Simulation summary

hexagonal InN (P63mc) in which Sn substitutes for 1.39% of the In (dopant concentration 4.5×10²⁰ cm⁻³), periodic array of neutral dopants, at the undoped r2SCAN lattice, no spin-orbit coupling / DFT-r2SCAN (remark: not checked against measurements) / number of conduction electrons per impurity atom: 1
Ti in place of Ni at the NiAl(110)/Ta(110) (bcc) coincidence interface, one solute atom per 0.70 nm², matched at 2:3 surface cells, rotated by 0°, Ta strained by 0.1% and 0.1% / DFT-r2SCAN (remark: this method missed its lab check; an idealized interface, with no sites tried inside the Ta; the conductor would break within itself first) / Rice-Wang embrittlement energy per solute atom, signed negative for embrittlers and positive for cohesion enhancers, solute ending up on the Ta fracture surface: 0.50 eV / ΔW_sep (solute on the Ta fracture surface): 0.12 J m-2
zinc-blende Si0.5Ge0.5 (#216), H–Ga complex (H_i–Ga_Si), an ordered alloy, charge -1, spin 1/2, about Cs symmetry, nucleus: Ga with 4 Ge at 2.40 to 2.41 Å, part of the defect, 4.36 Å from the atom with the most spin / r2SCAN on HSE06 geometries (remark: this charge is never the stable one; probably depends on the cell's size) / atomic spin population (Voronoi partitioning): 0.004 electrons
bare Ti(0001) surface, reaction SiH4 → SiH3* + H* (dissociative adsorption), 1.19 nm² cell / RPBE//r2SCAN+rVV10 (remark: not checked against measurements; its electronic state is in doubt; r2SCAN+rVV10's magnetism here may be an artefact) / reaction energy relative to the separated reactants, product at the best site found: -2.13 eV
an extra Ga atom in amorphous Ru80P20, relaxed from the largest voids, mean over sites / PBEsol on r2SCAN geometries (remark: not checked against measurements; a learned potential made the glass) / solution energy relative to bulk Ga: -0.03 eV / dissolution energy at the saddle point of the lowest-barrier hop, relative to bulk Ga: 1.07 eV
gas-phase ion-pair formation e⁻ + TiCl(NMe2) → TiCl⁻ + NMe2⁺ (rearranged) + e⁻ / CCSD(T)//ωB97X-D3(BJ) (remark: not checked against measurements) / thermodynamic threshold energy at 0 K: 8.28 eV
hydroxyl-covered m-HfO2(-111) with terminal OH at 2.3/nm², bridging OH at 2.3/nm² and H2O at 2.3/nm², O atom (bonded to H and C; donating an H bond to O) of intact adsorbed HCOOH, coverage 0.76 per nm² / r2SCAN ΔSCF on r2SCAN+rVV10 geometries (remark: its lab check passed, but had no case like this; at best metastable, as a reacted form is lower) / binding energy Eb of the oxygen 1s level with respect to the vacuum level of the surface without adsorbates (calibrated to one measured line): 538.20 eV / ΔEB(O 1s) relative to the substrate line: 3.46 eV / O 1s XPS shift due to initial-state effects, measured from the substrate's own peak: 2.03 eV / final-state contribution to the O 1s core-level shift relative to the substrate peak: 1.43 eV
4H-SiC, O–Ti complex (O_i–Ti_Si), in its lowest form at each charge / DFT-r2SCAN (remark: not checked against measurements) / lowest principal value of the defect elastic dipole, q = -2, Fermi energy at the valence-band maximum (expansion positive): 18.3 eV / middle principal elastic dipole moment at charge -2, Fermi level at VBM (sign convention: positive expands the crystal): 19.5 eV / highest principal component of the elastic dipole tensor, P_max (charge state -2, Fermi level at the valence band maximum, positive for expansion of the host): 26.0 eV
unpassivated (010) face of β-Ga2O3, ordered monolayer of the amine C10H6F17N (R-NH2 → RNH2*, R = 1H,1H,2H,2H-perfluorodecyl), 1.46 molecules per nm², 1 per cell / BEEF-vdW on rev-vdW-DF2 geometries (remark: not checked against measurements; the uncoated surface has a lower, rebuilt form) / ΔE_rxn per molecule (vs uncoated surface + gas, negative if favourable): -2.48 eV
Si2ON2 (Cmc21), K on Si's site / DD-RSH-CAM / displacement of K from the lattice site in charge state +1: 2.70 Å
WSi2 (#139), vanadium replacing Si / RPBE on r2SCAN geometries (remark: not checked against measurements; may not be converged with the cell's size) / defect formation energy of dissolved V, chemical potentials fixed by bulk V and bulk Si: 1.75 eV
cubic diamond (C), substitutional Pt (PtC), in its lowest form at each charge / DFT-HSE06 (remark: the spin is unsure) / V_rel (q = 0): 14.2 Å³ / min. slope of formation energy vs. (001) biaxial tensile strain across orientational variants of the defect, charge 0: -883 meV/% / max. slope of formation energy vs. (001) biaxial tensile strain across orientational variants of the defect, charge 0: -656 meV/% / lowest slope of formation energy vs. tensile strain among defect orientations, uniaxial stress along [110], charge 0: -614 meV/% / strain sensitivity of the defect formation energy under [110] uniaxial tensile stress, signed maximum over orientations (q = 0): -260 meV/%
gaseous AsCl2, name: arsenic dichloride / G0W0@ωB97X-D3(BJ)//ωB97X-D3(BJ) (remark: not checked against measurements) / binding energy of occupied level 7 counted down from the HOMO, degenerate levels counted once: 14.4 eV / binding energy of occupied level 8 counted down from the HOMO, degenerate levels counted once: 18.9 eV / binding energy of occupied level 9 counted down from the HOMO, degenerate levels counted once: 19.9 eV / binding energy of occupied level 10 counted down from the HOMO, degenerate levels counted once: 25.3 eV / binding energy of occupied level 11 counted down from the HOMO, degenerate levels counted once: 26.3 eV
amorphous In-Ga-Zn oxide (In:Ga:Zn = 3:2:1), O atom (bonded to 2 In and 1 Zn; to 3 In and 1 Zn without the defect; 2.21 Å from the defect) at interstitial H (charge -1; as H on metal; nearest metals In at 1.8 Å, In at 2.2 Å, Zn at 2.8 Å, In at 3.2 Å and Ga at 3.4 Å) / DFT-r2SCAN (remark: not checked against measurements; a learned potential made the glass; usually not the lowest form at this charge; without the cell's charged background, about 0.2 eV higher per unit of positive charge; with the core hole its sign may differ) / initial-state chemical shift of the O 1s binding energy from its mean in the defect-free film: -0.55 eV / initial-state oxygen 1s core-electron binding energy minus that of the same atom without the defect: -0.38 eV
alpha-cristobalite SiO2 (101) surface, single silanol coverage 4.9 /nm², reaction O-Fe(C5H5)* + H2O + H2O → O-Fe(OH)* + CpH + H2O (co-reactant's ligand exchange; following O-H* + FeCp2 → O-Fe(C5H5)* + CpH; the grafted Fe is bonded to one O and one OH of the surface), 1.63 nm² cell / transition-state theory on ωB97M-V//r2SCAN+rVV10 (remark: r2SCAN+rVV10 missed its lab check on barriers; the products lie above the transition state) / lg(k/s⁻¹), adsorbed state → TS, at 100 °C: -6.7 / lg(k/s⁻¹), adsorbed state → TS, at 200 °C: -2.8 / lg(k/s⁻¹), adsorbed state → TS, at 300 °C: -0.2 / lg(k/s⁻¹), adsorbed state → TS, at 400 °C: 1.6
bare (110)-oriented RuO2 surface, ordered monolayer of the alcohol C4H10O (R-OH → RO* + H*, R = butyl, H* on a surface anion), 2.55 molecules per nm², 1 per cell / optB88-vdW on rev-vdW-DF2 geometries (remark: not checked against measurements; r2SCAN+rVV10's magnetism here may be an artefact; noisy by about 0.05 eV) / φ (uncoated substrate): 5.75 eV